Simulation summary

PBE0-D3(BJ)//ωB97X-D3(BJ) run on the product complex of the gas-phase protolysis Nb(N(CH3)2)5 + HI → Nb(N(CH3)2)4I + HN(CH3)2, singlet (remark: not checked against measurements) finished: enthalpy at 298 K relative to the separated reactants = -142.5 kJ/mol
rev-vdW-DF2 run on the reaction H2O* + O* → 2 OH* on Al/Co-terminated CoAl(110) precovered with 6.6 AlCl per nm², 0.91 nm² cell finished: O-H distance in the transition state (breaking bond) = 1.28 Å, H-O distance in the transition state (forming bond) = 1.21 Å, magnitude of the transition state's imaginary frequency (rigid slab) = 932 cm-1, net Bader charge on the adsorbate in the transition state = -1.63 e, zero-point correction to the forward barrier = -0.11 eV
r2SCAN run on B diffusion along the (20-21)[1-210] symmetric tilt grain boundary in hcp Ru (remark: this method missed its lab check) finished: migration barrier of the interstitial B (along [1-210]) = 0.98 eV, migration barrier of the interstitial B (along [10-1-4]) = 3.32 eV
r2SCAN on HSE06 geometries run on hafnon (HfSiO₄), complex of a B substitutional on Si and an O vacancy defect (BSi–VO), charge +2, spin 1/2, about Cs symmetry, nucleus: O with 1 B at 1.41 Å and 1 Hf at 2.25 Å, with the most spin (remark: in a test radical the isotropic part was over 25% off the all-electron value) finished: isotropic ¹⁷O hyperfine coupling a = -81.4 MHz, axial ¹⁷O hyperfine coupling b (A∥ = a + 2b) = -98.2 MHz
PBEsol on r2SCAN geometries run on TiSi2 (Cmcm), Y migration by the vacancy mechanism, on Ti's site, paired with a vacancy of Ti, axes a < c < b (remark: not checked against measurements; an upper bound; activation energies built on it missed their lab check) finished: migration barrier (within the (010) plane) = 5.84 eV, upper bound on the migration barrier (in all three dimensions) = 6.77 eV, top of the highest hop in which the guest moves (above the lowest guest-vacancy pair) = 5.08 eV
r2SCAN run on amorphous In-Ga-Zn oxide (In:Ga:Zn = 3:2:1), O atom (bonded to 2 In and 1 Ga; 3.19 Å from the defect) at an O vacancy (charge +2; the missing O was bonded to 1 Ga and 3 Zn; nearest metals Zn at 2.4 Å, Zn at 2.5 Å, Zn at 2.6 Å, Ga at 2.7 Å and In at 3.1 Å) (remark: such values missed their lab check; a learned potential made the glass) finished: quadrupole coupling C_Q of ¹⁷O = 5.23 MHz, field-gradient asymmetry η = 0.70
PBEsol run on Al substituting for Si at the coincidence interface of tetragonal MoSi2(110) with Si-terminated 3C-SiC(111), one solute atom per 0.71 nm², matched at 4:9 surface cells, rotated by 0.1°, SiC strained by -2% and -2.3% (remark: not checked against measurements; an idealized interface, with no sites tried inside the SiC) finished: segregation energy from a substitutional site in bulk MoSi2 (negative if bound) (most stable site) = -0.07 eV
BEEF-vdW on rescaled rev-vdW-DF2 geometries run on outward P diffusion at stepped Ir(211), initial state: most stable subsurface site down to 2.15 Å, final state: most stable surface site, 1.4 P atoms nm⁻² (remark: not checked against measurements; a host atom moved far off its site; metastable, as a structure with a displaced host atom lies lower; the saddle leads to a state with a displaced host atom) finished: overall barrier (without zero-point energy) = 0.10 eV
r2SCAN + harmonic transition-state theory run on a Si dangling bond (backed by two Si and one Ge) near the interface of SiO2 on Si0.5Ge0.5(001) strained to Si, 0.8 Å into the Si0.5Ge0.5 from interface 2, total charge +1, reaction: Si-H + H in a bond of the channel → bare Si + H2 (remark: one path at one site in one model; the reactants have a lower arrangement; only H's modes are counted; no tunnelling; the same calculation in HSE06 missed its lab check) finished: kinetic isotope effect on the forward rate, hydrogen over deuterium (at 125 °C) = 2.0, kinetic isotope effect on the forward rate, hydrogen over deuterium (at 400 °C) = 1.7
r2SCAN run on N1 V2 (P3̄1m), F at an interstitial site (Fᵢ), ground-state configuration, F adjacent to 6 V and 8 N finished: vibrational energy ħω of F in the fixed host (lowest of three modes) = 27 meV, vibrational energy ħω of F in the fixed host (middle of three modes) = 27 meV, vibrational energy ħω of F in the fixed host (highest of three modes) = 52 meV
DD-r2SCAN run on 4H-SiC, complex of a Be substitutional on Si and a Cl substitutional on C (BeSi–ClC), at the hexagonal C site and the quasi-cubic Si site, total magnetic moment 0 μB (charge +1) and 1 μB (charge 0), metastable state of charge +1 (remark: the carrier changes its orbital on the way; such barriers missed their lab check, and real ones can be far lower) finished: Marcus capture barrier (electron capture at charge +1) = 0.01 eV, Marcus capture barrier (hole capture at charge 0) = 1.45 eV
B3LYP-D4/C-PCM run on third transition state in the aqueous oxidation of the Si-Si bond of Si(OH)3-SiH(SiH3)2 (a cluster model of silicon) by peracetic acid, 3 further explicit waters, etchant at 1 mol/L, multistep oxidation; at this point: Si-O forms, Si-Si breaks, O-O breaks and H transfer finished: Si-Si distance (bond to the leaving group) = 2.433 Å, magnitude of the imaginary frequency = 425 cm-1
PBEsol on HSE06 geometries run on zinc-blende GaP (F4̄3m), complex of an O substitutional on P and a S substitutional on P (OP–SP), charge +1, spin 1/2, about Cs symmetry, nucleus: P with 4 Ga at 2.35 to 2.37 Å, 2.37 Å from the atom with the most spin, mean of 2 alike (remark: this charge is never the stable one) finished: net spin on the atom (in its Voronoi cell) = 0.076 electrons
HSE06//r2SCAN+rVV10 run on initially bare GaN(10-10), after adsorbing 18.3 H per nm², 0.99 nm² cell (remark: a rebuilt layer, which a real surface needn't reach) finished: highest occupied level of the slab's upper half (relative to vacuum) = -7.30 eV, lowest unoccupied level of the slab's upper half (relative to vacuum) = -2.58 eV
r2SCAN run on O3 Pb1 Zr1 (Pbam), N at an interstitial site (Nᵢ) (remark: a lower state may be missing; the spin is unsure) finished: unpaired electrons (charge +5) = 0.0, unpaired electrons (charge +3) = 0.0, unpaired electrons (charge 0) = 1, unpaired electrons (charge -1) = 0.0, local moment on the N atom (charge 0, in its PAW sphere) = 0.42 μB
HSE06 ΔSCF on r2SCAN+rVV10 geometries run on clean (101̄0) surface of β-Si₃N₄, Si atom (bonded to 3 C and Cl) of intact adsorbed SiMe3Cl, adsorbed at an areal density of 0.76/nm² (remark: its lab check passed, but had no case like this; at best metastable, as a reacted form is lower) finished: core-level Si 2p3/2 binding energy (from the vacuum level of the adsorbate-free surface, calibrated to one measured line) = 107.85 eV, core-level Si 2p3/2 binding-energy shift (relative to the substrate's own line) = 0.41 eV
rev-vdW-DF2 run on reaction SiH₂Cl₂* → SiHCl₂* + H* on Si-terminated tetragonal WSi₂(112) precovered with 4.8 CH₃ per nm², slab cell with a surface area of 1.24 nm² (remark: the surface itself rearranges; the saddle is mainly another motion than the bond's breaking) finished: Si-H distance in the transition state (breaking bond) = 1.52 Å, magnitude of the transition state's imaginary frequency (rigid slab) = 47 cm-1, net Bader charge on the adsorbate in the transition state = -0.11 e, zero-point correction to the forward barrier = -0.03 eV
r2SCAN run on a-In-Zn-O (cation ratio In:Zn = 1:2), Zn atom (bonded to 4 O; 3.27 Å from the defect) at an O vacancy holding one H (charge +1; as H on metal; the missing O was bonded to 2 In and 2 Zn; nearest metals Zn at 1.9 Å, In at 2.1 Å, In at 2.2 Å, Zn at 2.7 Å and Zn at 3.4 Å) (remark: such values missed their lab check; a learned potential made the glass; includes a lasting rearrangement of the glass) finished: quadrupole coupling C_Q of ⁶⁷Zn = 13.1 MHz, field-gradient asymmetry η = 0.65
LAK on r2SCAN geometries run on a-Ga-Zn-O (cation ratio Ga:Zn = 1:2), Zn atom (bonded to 4 O; 3.54 Å from the defect) at interstitial H (charge -1; as H on metal; nearest metals Zn at 1.6 Å, Zn at 1.8 Å, Ga at 3.2 Å, Ga at 3.4 Å and Zn at 3.5 Å) (remark: such values missed their lab check; a learned potential made the glass; usually not the lowest form at this charge; includes a lasting rearrangement of the glass) finished: quadrupole coupling C_Q of ⁶⁷Zn = 21.5 MHz
r2SCAN+rVV10 run on Sr-doped antipolar orthorhombic Pbca HfO₂ with 6.25% Sr on the cation sites and 3.12% charge-compensating O vacancies on the O sites, in-plane lattice fixed to the polar phase's (001) plane at -2% biaxial strain, most stable orientation of this phase, one Hf₃₀Sr₂O₆₂ special quasirandom structure (remark: not checked against measurements) finished: theoretical band gap (counting any defect levels) = 4.7 eV
PBE0-D3(BJ)/SMD//B3LYP-D4 run on SiH₂(NH₂)₂ + H₂O reaction yielding SiH(OH)(NH₂)₂ + H₂ in water, in pure water, 1 M undissociated molecules, continuum solvation only (remark: checked against only a few measurements) finished: Gibbs energy of reaction at 25 °C = -81.4 kJ/mol
HSE06 run on β-Ga2O3 (C2/m), Ti on Ga's site next to a vacancy of Ga, charge +1, spin 1/2, on the Ga site with 4 O at a mean 1.84 Å and the Ga site with 4 O at a mean 1.84 Å, about C2 symmetry, nucleus: O with 4 Ga at 1.88 to 2.10 Å, 2.79 Å from the atom with the most spin, mean of 2 alike (remark: the ground state is unsure; may be spin-contaminated) finished: isotropic ¹⁷O hyperfine coupling a = -3.12 MHz, axial ¹⁷O hyperfine coupling b (A∥ = a + 2b) = -4.05 MHz, quadrupole coupling eQVzz/h of ¹⁷O = -2.31 MHz, field-gradient asymmetry η = 0.40, net spin on the atom (in its Voronoi cell) = 0.020 electrons, net s spin on the atom (in its PAW sphere) = 0.001 electrons
r2SCAN on r2SCAN+rVV10 geometries run on bare W(110) slab, surface W atom (bonded to 10 W, and to O and C of the adsorbate; 0.1 Å above the adsorbate-free surface's top heavy atom; one of 2 alike) beside intact adsorbed tricarbonyl(1,3-cyclohexadiene)ruthenium, adsorbed at an areal density of 0.88/nm² (remark: partly dissociated, with a bond stretched by over 18%) finished: Bader charge of W (ground state) = 0.41 e, Bader charge of W (with the core hole, counting its charge) = -0.15 e
PBEsol run on OH-terminated amorphous SiO₂ (4.1 OH nm⁻²), band of the twist of CH2 bonded to C and N (the lower in wavenumber of 2 such; one mode per cell) at the reacting site after the step O-H* + SiMe3(NEt2) → O-SiMe2(NEt2)* + CH4, 1.5 nm² per periodic cell (remark: not checked against measurements; one small patch, and a learned potential made the glass; the product may have lower forms; rough, from few k-points) finished: infrared intensity (per cell, summed over both in-plane directions) = 10 km/mol